Simulation summary

[DFT (r2SCAN)] LiLa2AuO6 (R-3): V/N = 12.3 Å³ per atom
[DFT (r2SCAN)] Cs2NaFe3O6 (C2): V/N = 17.0 Å³ per atom
[DFT (r2SCAN)] Ta2O4TeI (Cm): V/N = 19.9 Å³ per atom
[DFT (r2SCAN)] La4Si2Bi (I-42d): V/N = 30.9 Å³ per atom
[DFT (r2SCAN)] KLaHf2S6 (P-31m): V/N = 30.3 Å³ per atom
[r²SCAN+rVV10] Cs2Sn5Br12 (Cmmm): V/N = 36.6 Å³ per atom
[r²SCAN+rVV10] Tc3S2Br5 (R3): V/N = 28.6 Å³ per atom
[r²SCAN+rVV10] ordered Mg0.5Cd0.5S (Pmc2_1): V/N = 23.7 Å³ per atom
[DFT (r2SCAN)] CsReO3S (Pnma): V/N = 23.4 Å³ per atom
[r²SCAN+U] Sr3Cr10O16 (P2_1/m): V/N = 11.0 Å³ per atom
[DFT (PBE)] Pb3WO6 (P2_1): V/N = 16.4 Å³ per atom
[DFT (r2SCAN)] Mg4H(BH4)7 (C2): V/N = 15.0 Å³ per atom